MgCdGe₂P₄ (space group I4̄), temperature: 300, mass of: Mg, mass: 112.4 by Boltzmann equation in the hybrid HSE06, with Mg's mass set to 112.4 → relative coherence contribution to the lattice thermal conductivity at 300 K (BTE, HSE06, mass of one element modified) 0.42 %, 4ph share of the total scattering rate of heat-carrying phonons at 300 K (HSE06 phonon BTE, mass substitution on one element) 9.3 %, phonon mean free path at 50% cumulative lattice thermal conductivity at 300 K (BTE, HSE06, one element's mass changed) 354.2 nm, a-axis lattice thermal conductivity at 300 K (BTE, HSE06, atomic mass of one element modified) 16.69 W m-1 K-1, κL along b at 300 K (BTE, HSE06, one element's mass modified) 16.69 W m-1 K-1, κ_lat,c (300 K, BTE, HSE06, mass substitution on one element) 16.32 W m-1 K-1
Mg₂CdZnO₄ (space group I4̄2m), temperature: 300, mass of: O, mass: 92.0 by Boltzmann equation in the hybrid HSE06, with O's mass set to 92 → relative coherence contribution to the lattice thermal conductivity at 300 K (BTE, HSE06, mass of one element modified) 1.05 %, 4ph share of the total scattering rate of heat-carrying phonons at 300 K (HSE06 phonon BTE, mass substitution on one element) 7.7 %, phonon mean free path at 50% cumulative lattice thermal conductivity at 300 K (BTE, HSE06, one element's mass changed) 70.3 nm, a-axis lattice thermal conductivity at 300 K (BTE, HSE06, atomic mass of one element modified) 18.66 W m-1 K-1, κL along b at 300 K (BTE, HSE06, one element's mass modified) 18.66 W m-1 K-1, κ_lat,c (300 K, BTE, HSE06, mass substitution on one element) 14.95 W m-1 K-1
Ba2Cu2ThS5 (space group C2/m), temperature: 300, grain: 50, mass of: Th, mass: 45.0 by Boltzmann equation in the hybrid HSE06, with Th's mass set to 45 → relative coherence contribution to the lattice thermal conductivity at 300 K (BTE, HSE06, mass of one element modified) 10.35 %, 4ph share of the total scattering rate of heat-carrying phonons at 300 K (HSE06 phonon BTE, mass substitution on one element) 12.5 %, phonon mean free path at 50% cumulative lattice thermal conductivity at 300 K (BTE, HSE06, one element's mass changed) 18.7 nm, a-axis lattice thermal conductivity at 300 K (BTE, HSE06, atomic mass of one element modified) 1.29 W m-1 K-1, κL along b at 300 K (BTE, HSE06, one element's mass modified) 2.34 W m-1 K-1, κ_lat,c (300 K, BTE, HSE06, mass substitution on one element) 1.40 W m-1 K-1
MgZnSeS (space group P3m1), temperature: 300, mass of: Mg, mass: 65.4 by Boltzmann equation in the hybrid HSE06, with Mg's mass set to 65.4 → relative coherence contribution to the lattice thermal conductivity at 300 K (BTE, HSE06, mass of one element modified) 0.00 %, 4ph share of the total scattering rate of heat-carrying phonons at 300 K (HSE06 phonon BTE, mass substitution on one element) 14.0 %, phonon mean free path at 50% cumulative lattice thermal conductivity at 300 K (BTE, HSE06, one element's mass changed) 142.2 nm, a-axis lattice thermal conductivity at 300 K (BTE, HSE06, atomic mass of one element modified) 17.16 W m-1 K-1, κL along b at 300 K (BTE, HSE06, one element's mass modified) 17.16 W m-1 K-1, κ_lat,c (300 K, BTE, HSE06, mass substitution on one element) 13.05 W m-1 K-1
baddeleyite-type LuOF, temperature: 300, mass of: Lu, mass: 91.2 by Boltzmann equation in the hybrid HSE06, with Lu's mass set to 91.2 → relative coherence contribution to the lattice thermal conductivity at 300 K (BTE, HSE06, mass of one element modified) 5.43 %, 4ph share of the total scattering rate of heat-carrying phonons at 300 K (HSE06 phonon BTE, mass substitution on one element) 7.5 %, phonon mean free path at 50% cumulative lattice thermal conductivity at 300 K (BTE, HSE06, one element's mass changed) 18.2 nm, a-axis lattice thermal conductivity at 300 K (BTE, HSE06, atomic mass of one element modified) 5.64 W m-1 K-1, κL along b at 300 K (BTE, HSE06, one element's mass modified) 7.24 W m-1 K-1, κ_lat,c (300 K, BTE, HSE06, mass substitution on one element) 8.70 W m-1 K-1
CdSiN₂ (space group Pna2₁), temperature: 300, mass of: Cd, mass: 24.3 by Boltzmann equation in the hybrid HSE06, with Cd's mass set to 24.3 → relative coherence contribution to the lattice thermal conductivity at 300 K (BTE, HSE06, mass of one element modified) 0.76 %, 4ph share of the total scattering rate of heat-carrying phonons at 300 K (HSE06 phonon BTE, mass substitution on one element) 2.7 %, phonon mean free path at 50% cumulative lattice thermal conductivity at 300 K (BTE, HSE06, one element's mass changed) 223.5 nm, a-axis lattice thermal conductivity at 300 K (BTE, HSE06, atomic mass of one element modified) 37.58 W m-1 K-1, κL along b at 300 K (BTE, HSE06, one element's mass modified) 44.43 W m-1 K-1, κ_lat,c (300 K, BTE, HSE06, mass substitution on one element) 44.50 W m-1 K-1
Lu₂BeO₄ (space group Pnma), temperature: 300, mass of: Lu, mass: 88.9 by Boltzmann equation in the hybrid HSE06, with Lu's mass set to 88.9 → relative coherence contribution to the lattice thermal conductivity at 300 K (BTE, HSE06, mass of one element modified) 19.36 %, 4ph share of the total scattering rate of heat-carrying phonons at 300 K (HSE06 phonon BTE, mass substitution on one element) 14.1 %, phonon mean free path at 50% cumulative lattice thermal conductivity at 300 K (BTE, HSE06, one element's mass changed) 8.4 nm, a-axis lattice thermal conductivity at 300 K (BTE, HSE06, atomic mass of one element modified) 2.80 W m-1 K-1, κL along b at 300 K (BTE, HSE06, one element's mass modified) 3.68 W m-1 K-1, κ_lat,c (300 K, BTE, HSE06, mass substitution on one element) 2.58 W m-1 K-1
ZnTiNb₂O₈ (space group C2/c), temperature: 300, grain: 20, mass of: Zn, mass: 24.3 by Boltzmann equation in the hybrid HSE06, with Zn's mass set to 24.3 → relative coherence contribution to the lattice thermal conductivity at 300 K (BTE, HSE06, mass of one element modified) 18.57 %, 4ph share of the total scattering rate of heat-carrying phonons at 300 K (HSE06 phonon BTE, mass substitution on one element) 7.1 %, phonon mean free path at 50% cumulative lattice thermal conductivity at 300 K (BTE, HSE06, one element's mass changed) 22.8 nm, a-axis lattice thermal conductivity at 300 K (BTE, HSE06, atomic mass of one element modified) 4.27 W m-1 K-1, κL along b at 300 K (BTE, HSE06, one element's mass modified) 2.77 W m-1 K-1, κ_lat,c (300 K, BTE, HSE06, mass substitution on one element) 5.04 W m-1 K-1
chalcopyrite CuAlS2 (space group I-42d), temperature: 300, mass of: Al, mass: 114.8 by Boltzmann equation in the hybrid HSE06, with Al's mass set to 114.8 → relative coherence contribution to the lattice thermal conductivity at 300 K (BTE, HSE06, mass of one element modified) 1.42 %, 4ph share of the total scattering rate of heat-carrying phonons at 300 K (HSE06 phonon BTE, mass substitution on one element) 15.9 %, phonon mean free path at 50% cumulative lattice thermal conductivity at 300 K (BTE, HSE06, one element's mass changed) 296.8 nm, a-axis lattice thermal conductivity at 300 K (BTE, HSE06, atomic mass of one element modified) 10.14 W m-1 K-1, κL along b at 300 K (BTE, HSE06, one element's mass modified) 10.14 W m-1 K-1, κ_lat,c (300 K, BTE, HSE06, mass substitution on one element) 11.46 W m-1 K-1
chalcopyrite CuAlTe₂, temperature: 300, mass of: Te, mass: 32.1 by Boltzmann equation in the hybrid HSE06, with Te's mass set to 32.1 → relative coherence contribution to the lattice thermal conductivity at 300 K (BTE, HSE06, mass of one element modified) 1.42 %, 4ph share of the total scattering rate of heat-carrying phonons at 300 K (HSE06 phonon BTE, mass substitution on one element) 14.1 %, phonon mean free path at 50% cumulative lattice thermal conductivity at 300 K (BTE, HSE06, one element's mass changed) 352.4 nm, a-axis lattice thermal conductivity at 300 K (BTE, HSE06, atomic mass of one element modified) 7.07 W m-1 K-1, κL along b at 300 K (BTE, HSE06, one element's mass modified) 7.07 W m-1 K-1, κ_lat,c (300 K, BTE, HSE06, mass substitution on one element) 7.98 W m-1 K-1
boron subarsenide (B₆As), temperature: 300, mass of: As, mass: 31.0 by Boltzmann equation in the hybrid HSE06, with As's mass set to 31 → relative coherence contribution to the lattice thermal conductivity at 300 K (BTE, HSE06, mass of one element modified) 0.00 %, 4ph share of the total scattering rate of heat-carrying phonons at 300 K (HSE06 phonon BTE, mass substitution on one element) 1.0 %, phonon mean free path at 50% cumulative lattice thermal conductivity at 300 K (BTE, HSE06, one element's mass changed) 586.2 nm, a-axis lattice thermal conductivity at 300 K (BTE, HSE06, atomic mass of one element modified) 195.04 W m-1 K-1, κL along b at 300 K (BTE, HSE06, one element's mass modified) 195.04 W m-1 K-1, κ_lat,c (300 K, BTE, HSE06, mass substitution on one element) 177.69 W m-1 K-1
chalcopyrite LiGaTe₂ (space group I4̄2d), temperature: 300, mass of: Li, mass: 108.0 by Boltzmann equation in the hybrid HSE06, with Li's mass set to 108 → relative coherence contribution to the lattice thermal conductivity at 300 K (BTE, HSE06, mass of one element modified) 2.88 %, 4ph share of the total scattering rate of heat-carrying phonons at 300 K (HSE06 phonon BTE, mass substitution on one element) 13.9 %, phonon mean free path at 50% cumulative lattice thermal conductivity at 300 K (BTE, HSE06, one element's mass changed) 98.7 nm, a-axis lattice thermal conductivity at 300 K (BTE, HSE06, atomic mass of one element modified) 2.55 W m-1 K-1, κL along b at 300 K (BTE, HSE06, one element's mass modified) 2.55 W m-1 K-1, κ_lat,c (300 K, BTE, HSE06, mass substitution on one element) 3.11 W m-1 K-1
RbMoSbO₆ (space group Ima2), temperature: 300, mass of: Rb, mass: 300.0 by Boltzmann equation in the hybrid HSE06, with Rb's mass set to 300 → relative coherence contribution to the lattice thermal conductivity at 300 K (BTE, HSE06, mass of one element modified) 19.68 %, 4ph share of the total scattering rate of heat-carrying phonons at 300 K (HSE06 phonon BTE, mass substitution on one element) 10.2 %, phonon mean free path at 50% cumulative lattice thermal conductivity at 300 K (BTE, HSE06, one element's mass changed) 4.1 nm, a-axis lattice thermal conductivity at 300 K (BTE, HSE06, atomic mass of one element modified) 2.54 W m-1 K-1, κL along b at 300 K (BTE, HSE06, one element's mass modified) 1.94 W m-1 K-1, κ_lat,c (300 K, BTE, HSE06, mass substitution on one element) 1.39 W m-1 K-1
Mg2GaPN4 (space group Pmn21), temperature: 300, mass of: P, mass: 74.9 by Boltzmann equation in the hybrid HSE06, with P's mass set to 74.9 → relative coherence contribution to the lattice thermal conductivity at 300 K (BTE, HSE06, mass of one element modified) 0.49 %, 4ph share of the total scattering rate of heat-carrying phonons at 300 K (HSE06 phonon BTE, mass substitution on one element) 1.8 %, phonon mean free path at 50% cumulative lattice thermal conductivity at 300 K (BTE, HSE06, one element's mass changed) 230.4 nm, a-axis lattice thermal conductivity at 300 K (BTE, HSE06, atomic mass of one element modified) 49.97 W m-1 K-1, κL along b at 300 K (BTE, HSE06, one element's mass modified) 36.10 W m-1 K-1, κ_lat,c (300 K, BTE, HSE06, mass substitution on one element) 53.85 W m-1 K-1
ZnTiN₂ (space group Pna2₁), temperature: 300, mass of: N, mass: 7.0 by Boltzmann equation in the hybrid HSE06, with N's mass set to 7 → relative coherence contribution to the lattice thermal conductivity at 300 K (BTE, HSE06, mass of one element modified) 0.60 %, 4ph share of the total scattering rate of heat-carrying phonons at 300 K (HSE06 phonon BTE, mass substitution on one element) 3.5 %, phonon mean free path at 50% cumulative lattice thermal conductivity at 300 K (BTE, HSE06, one element's mass changed) 194.8 nm, a-axis lattice thermal conductivity at 300 K (BTE, HSE06, atomic mass of one element modified) 29.08 W m-1 K-1, κL along b at 300 K (BTE, HSE06, one element's mass modified) 29.26 W m-1 K-1, κ_lat,c (300 K, BTE, HSE06, mass substitution on one element) 29.63 W m-1 K-1
ScInN₂ (space group Pmc2₁), temperature: 300, mass of: In, mass: 69.7 by Boltzmann equation in the hybrid HSE06, with In's mass set to 69.7 → relative coherence contribution to the lattice thermal conductivity at 300 K (BTE, HSE06, mass of one element modified) 0.00 %, 4ph share of the total scattering rate of heat-carrying phonons at 300 K (HSE06 phonon BTE, mass substitution on one element) 4.0 %, phonon mean free path at 50% cumulative lattice thermal conductivity at 300 K (BTE, HSE06, one element's mass changed) 177.3 nm, a-axis lattice thermal conductivity at 300 K (BTE, HSE06, atomic mass of one element modified) 69.61 W m-1 K-1, κL along b at 300 K (BTE, HSE06, one element's mass modified) 52.64 W m-1 K-1, κ_lat,c (300 K, BTE, HSE06, mass substitution on one element) 60.39 W m-1 K-1
alpha-NaFeO2-type SrHfN₂, temperature: 300, mass of: Sr, mass: 7.0 by Boltzmann equation in the hybrid HSE06, with Sr's mass set to 7 → relative coherence contribution to the lattice thermal conductivity at 300 K (BTE, HSE06, mass of one element modified) 5.47 %, 4ph share of the total scattering rate of heat-carrying phonons at 300 K (HSE06 phonon BTE, mass substitution on one element) 13.4 %, phonon mean free path at 50% cumulative lattice thermal conductivity at 300 K (BTE, HSE06, one element's mass changed) 14.1 nm, a-axis lattice thermal conductivity at 300 K (BTE, HSE06, atomic mass of one element modified) 8.55 W m-1 K-1, κL along b at 300 K (BTE, HSE06, one element's mass modified) 8.55 W m-1 K-1, κ_lat,c (300 K, BTE, HSE06, mass substitution on one element) 6.77 W m-1 K-1
Mo2SiO8 (space group P2/c), temperature: 300, mass of: Si, mass: 72.6 by Boltzmann equation in the hybrid HSE06, with Si's mass set to 72.6 → relative coherence contribution to the lattice thermal conductivity at 300 K (BTE, HSE06, mass of one element modified) 7.01 %, 4ph share of the total scattering rate of heat-carrying phonons at 300 K (HSE06 phonon BTE, mass substitution on one element) 3.0 %, phonon mean free path at 50% cumulative lattice thermal conductivity at 300 K (BTE, HSE06, one element's mass changed) 51.1 nm, a-axis lattice thermal conductivity at 300 K (BTE, HSE06, atomic mass of one element modified) 7.52 W m-1 K-1, κL along b at 300 K (BTE, HSE06, one element's mass modified) 6.48 W m-1 K-1, κ_lat,c (300 K, BTE, HSE06, mass substitution on one element) 9.69 W m-1 K-1
ZnPtO₃ (space group R3̄), temperature: 300, mass of: Zn, mass: 195.1 by Boltzmann equation in the hybrid HSE06, with Zn's mass set to 195.1 → relative coherence contribution to the lattice thermal conductivity at 300 K (BTE, HSE06, mass of one element modified) 2.66 %, 4ph share of the total scattering rate of heat-carrying phonons at 300 K (HSE06 phonon BTE, mass substitution on one element) 11.4 %, phonon mean free path at 50% cumulative lattice thermal conductivity at 300 K (BTE, HSE06, one element's mass changed) 34.7 nm, a-axis lattice thermal conductivity at 300 K (BTE, HSE06, atomic mass of one element modified) 9.34 W m-1 K-1, κL along b at 300 K (BTE, HSE06, one element's mass modified) 9.34 W m-1 K-1, κ_lat,c (300 K, BTE, HSE06, mass substitution on one element) 4.92 W m-1 K-1
pyrochlore Y₂Ge₂O₇ (space group Fd3̄m), temperature: 300, grain: 20, mass of: Ge, mass: 260.0 by Boltzmann equation in the hybrid HSE06, with Ge's mass set to 260 → relative coherence contribution to the lattice thermal conductivity at 300 K (BTE, HSE06, mass of one element modified) 8.38 %, 4ph share of the total scattering rate of heat-carrying phonons at 300 K (HSE06 phonon BTE, mass substitution on one element) 4.8 %, phonon mean free path at 50% cumulative lattice thermal conductivity at 300 K (BTE, HSE06, one element's mass changed) 57.0 nm, a-axis lattice thermal conductivity at 300 K (BTE, HSE06, atomic mass of one element modified) 6.97 W m-1 K-1, κL along b at 300 K (BTE, HSE06, one element's mass modified) 6.97 W m-1 K-1, κ_lat,c (300 K, BTE, HSE06, mass substitution on one element) 6.97 W m-1 K-1
BaHo₂O₄ (space group Pnma), temperature: 300, mass of: O, mass: 38.4 by Boltzmann equation in the hybrid HSE06, with O's mass set to 38.4 → relative coherence contribution to the lattice thermal conductivity at 300 K (BTE, HSE06, mass of one element modified) 10.64 %, 4ph share of the total scattering rate of heat-carrying phonons at 300 K (HSE06 phonon BTE, mass substitution on one element) 6.1 %, phonon mean free path at 50% cumulative lattice thermal conductivity at 300 K (BTE, HSE06, one element's mass changed) 25.2 nm, a-axis lattice thermal conductivity at 300 K (BTE, HSE06, atomic mass of one element modified) 2.81 W m-1 K-1, κL along b at 300 K (BTE, HSE06, one element's mass modified) 6.02 W m-1 K-1, κ_lat,c (300 K, BTE, HSE06, mass substitution on one element) 2.61 W m-1 K-1
Y₂O₂Se (space group P3̄m1), temperature: 300, mass of: Se, mass: 32.1 by Boltzmann equation in the hybrid HSE06, with Se's mass set to 32.1 → relative coherence contribution to the lattice thermal conductivity at 300 K (BTE, HSE06, mass of one element modified) 0.99 %, 4ph share of the total scattering rate of heat-carrying phonons at 300 K (HSE06 phonon BTE, mass substitution on one element) 3.2 %, phonon mean free path at 50% cumulative lattice thermal conductivity at 300 K (BTE, HSE06, one element's mass changed) 48.5 nm, a-axis lattice thermal conductivity at 300 K (BTE, HSE06, atomic mass of one element modified) 14.76 W m-1 K-1, κL along b at 300 K (BTE, HSE06, one element's mass modified) 14.76 W m-1 K-1, κ_lat,c (300 K, BTE, HSE06, mass substitution on one element) 10.85 W m-1 K-1
Zn₂PbSiP₄ (space group I4̄), temperature: 300, mass of: Pb, mass: 118.7 by Boltzmann equation in the hybrid HSE06, with Pb's mass set to 118.7 → relative coherence contribution to the lattice thermal conductivity at 300 K (BTE, HSE06, mass of one element modified) 0.35 %, 4ph share of the total scattering rate of heat-carrying phonons at 300 K (HSE06 phonon BTE, mass substitution on one element) 8.3 %, phonon mean free path at 50% cumulative lattice thermal conductivity at 300 K (BTE, HSE06, one element's mass changed) 423.6 nm, a-axis lattice thermal conductivity at 300 K (BTE, HSE06, atomic mass of one element modified) 23.08 W m-1 K-1, κL along b at 300 K (BTE, HSE06, one element's mass modified) 23.08 W m-1 K-1, κ_lat,c (300 K, BTE, HSE06, mass substitution on one element) 20.74 W m-1 K-1
Sr₂Sb₂O₇ weberite, temperature: 300, mass of: Sr, mass: 40.1 by Boltzmann equation in the hybrid HSE06, with Sr's mass set to 40.1 → relative coherence contribution to the lattice thermal conductivity at 300 K (BTE, HSE06, mass of one element modified) 10.71 %, 4ph share of the total scattering rate of heat-carrying phonons at 300 K (HSE06 phonon BTE, mass substitution on one element) 13.7 %, phonon mean free path at 50% cumulative lattice thermal conductivity at 300 K (BTE, HSE06, one element's mass changed) 42.2 nm, a-axis lattice thermal conductivity at 300 K (BTE, HSE06, atomic mass of one element modified) 5.38 W m-1 K-1, κL along b at 300 K (BTE, HSE06, one element's mass modified) 5.95 W m-1 K-1, κ_lat,c (300 K, BTE, HSE06, mass substitution on one element) 4.55 W m-1 K-1